Simulation summary

Formula; Space group; Method; Bulk modulus [GPa]
Sc2Ge2O7; P43212; r2SCAN+rVV10; 169